At the r2SCAN+U level, BaZnFeF7 in #14 shows a shear modulus G of 30 GPa and an elastic modulus of 77 GPa. At the DFT-r2SCAN level, Ga3Al10O17 in #166 shows a formation enthalpy of -2.89 eV atom⁻¹. According to DFT-r2SCAN, InGa2Ge3 in #8 has a computed band-gap energy of 0.00 eV. According to DFT-r2SCAN, Mg3FeInN4 in Pna21 has a net magnetic moment μ of 0.00 Bohr magnetons per atom. At the r2SCAN+U level, MgMn2MoO6 in #146 shows a computed lowest direct bandgap of 1.49 eV. According to DFT-r2SCAN, the (111) surface of FeNi3 in I4/mmm has a surface energy σ of 2.46 J/m^2. According to r2SCAN+rVV10, MgCd2As2 in #164 has a shear modulus G of 24 GPa and an elastic modulus of 65 GPa. At the r2SCAN+U level, Li2MgFeO4 in #31 shows a mass per unit volume of 3.05 g/cm3 and a formation energy ΔEcp relative to the most competing phases of 128 meV per atom.